Simulation summary

According to RPBE//r2SCAN+rVV10, the etch step (*Ge)GeH2(OH) + HF(g) → *GeH + GeH2F(OH)(g) (HF breaking the last Ge-Ge back bond) on Ge(111), with one H on each top Ge atom (1.25 nm² cell) (remark: r2SCAN+rVV10 missed its lab check on barriers) has a ΔE‡ relative to the adsorbed reactants of 1.98 eV, an ETS (relative to separated reactants) of 1.69 eV and a reverse barrier from the adsorbed products of 1.76 eV. At the HSE06-D3(BJ)//r2SCAN+rVV10 level, the etch step (*O)3SiF + Cl2(g) → (*O)2SiClF + *OCl (Cl2 breaking the Si-O back bond) on amorphous SiO₂ surface bearing 4.1 OH per square nanometer (at the Si atom initially bonded to one F (1.59 Å) and three O (1.60, 1.63, 1.63 Å), 1.63 Å bond cleaved, 1.45 nm² surface cell) (remark: r2SCAN+rVV10 missed its lab check on barriers; a lower path may exist; a spin crossing wasn't calculated; its electronic state is in doubt; one patch of a glass that a learned potential made; one site of one small amorphous model; the reference surface relaxed to a lower form; the surface is metastable, as it has a lower form) shows a ΔE‡ relative to the adsorbed reactants of 3.41 eV, an ETS (relative to separated reactants) of 2.98 eV, a backward activation energy Ea,b of 2.55 eV and an overall energy barrier (largest rise from any state to a later one) of 3.41 eV. At the HSE06-D3(BJ)//r2SCAN+rVV10 with a ωB97M-V cluster correction level, the reaction Si4H10(g) → Si2H5* + Si2H5* (dissociative adsorption) at the two atoms of one dimer (bare Si and bare Si) on H-terminated Si(001)-(2×1) except at the reaction site (periodic surface cell, 2.36 nm²) (remark: r2SCAN+rVV10 missed its lab check on barriers; a lower path may exist) shows a forward reaction barrier from the adsorbed state of 0.77 eV, a TS energy vs. separated reactants of -0.18 eV, a ΔE‡_rev of 2.86 eV and an overall energy barrier (largest rise from any state to a later one) of 0.77 eV. According to RPBE//r2SCAN+rVV10, the reaction SiH2(NEt2)2 → SiH2(NEt2)* + NEt2* (dissociative adsorption) on bare β-Si3N4(0001) (slab area 1.50 nm² per cell) (remark: r2SCAN+rVV10 missed its lab check on barriers) has a barrier height ΔE‡ referenced to the adsorbed reactant state of 2.16 eV and an energy of the transition state with respect to the infinitely separated reactants of 0.91 eV. According to r2SCAN+rVV10, the reaction GeH3* → GeH2* + H* (decomposition of an adsorbed fragment; the group's H moves to a surface Si atom that is two bonds from its site) at the two atoms of one dimer (Si-GeH3 and Si-H) on otherwise clean Si(001)-2×1, with one Ge atom just under the site (2.36 nm² cell) (remark: this method missed its lab check on barriers; a lower path may exist; may be too high, as neighbouring dimers tilt alike at a saddle) has a forward activation energy of 0.72 eV and a ΔE‡_rev of 0.26 eV. According to rev-vdW-DF2//r2SCAN+rVV10, the reaction O-H* + BF3 → O-BF2* + HF (first ligand exchange) on hydroxylated α-Al₂O₃(0001) slab carrying 15.3 bridging OH groups per square nanometre (slab area 1.37 nm² per cell) (remark: r2SCAN+rVV10 missed its lab check on barriers; a higher saddle may lie on the way) has a barrier height ΔE‡ referenced to the adsorbed reactant state of 1.23 eV, an energy of the transition state with respect to the infinitely separated reactants of -0.18 eV, a reverse barrier from an intermediate of 0.94 eV and an effective barrier with desorption included (largest climb from any state to a later one along the reaction path) of 1.26 eV.